First-principles data

With r2SCAN+rVV10//rev-vdW-DF2, we obtain for the reaction AlBrI2* → AlBrI* + I* on Al-terminated D023-ZrAl3(110) (remark: this method puts whole depositions too far uphill) a ΔE_rxn (species adsorbed separately) of -0.17 eV.

Calculations on the loss of one H atom from adsorbed CH3CH2OH to the Rh(111) surface, leaving CH2CH2OH* and H*, at a CH2CHCH2 precoverage of 3.0 per nm² (A = 1.01 nm²) with rev-vdW-DF2 (remark: not checked against measurements) yield a ΔE_rxn (species adsorbed separately) of 0.21 eV.

Calculations on the reaction Ni(tmeda)Cl2* → Ni(tmeda)Cl* + Cl* on Al-terminated NiAl(100) (tmeda: tetramethylethylenediamine) with rev-vdW-DF2 (remark: this method puts whole depositions too far uphill) yield a ΔE_rxn (species adsorbed separately) of -0.32 eV.

Calculations on AlH(CH3)2(ads) → Al(CH3)2(ads) + H(ads) on RuAl(110) with mixed Al/Ru termination with optB88-vdW//rev-vdW-DF2 (remark: this method puts whole depositions too far uphill) yield a ΔE_rxn (species adsorbed separately) of -0.07 eV.

With r2SCAN+rVV10//rev-vdW-DF2, we obtain for SiH4* → SiH3* + H* on Ru(10-15) already carrying 8.9 × 10¹⁴ O adatoms/cm² (A = 1.35 nm²) (remark: not checked against measurements; the layer rearranges into a higher form than its reference, and a lower one may exist; it may split as it lands; the search may have missed a lower arrangement of the layer) a ΔE_rxn (species adsorbed separately) of -0.97 eV.

With rev-vdW-DF2//r2SCAN+rVV10, we obtain for the reaction SiH4(g) → SiH3* + H* (dissociative adsorption; SiH3 goes to the In atom and H to the N atom) at two top atoms that face each other across a trough (bare In and bare N) on clean InN(10-10) (1.61 nm² cell) (remark: not checked against measurements; other bonds change too; the product isn't quite the equation's) a reaction energy relative to the separated reactants of -0.87 eV.

With r2SCAN+rVV10, we obtain for the reaction O-H* + O-GaCl2* → (O)2GaCl* + HCl (later ligand exchange; following O-H* + GaCl3 → O-GaCl2* + HCl; the grafted Ga is bonded to one O and one OH of the surface) on a-SiO2 surface with an areal OH density of 4.1 × 10¹⁴ cm⁻² (simulation cell of area 1.45 nm²) (remark: not checked against measurements; one patch of a glass that a learned potential made) a reaction energy to the separated products, at the best site found of 1.80 eV.

Calculations on the CHC(O)O* fragmentation step giving CO2* + CH* on an Pt(111) slab with r2SCAN+rVV10//rev-vdW-DF2 (remark: not checked against measurements) yield a ΔE_rxn (species adsorbed separately) of -1.09 eV.